When orthorhombic InPt4Y2Ge3 [C222] is calculated with BEEF-vdW, the density of states within about 0.4 eV of the Fermi level is 0.538 states/eV per atom.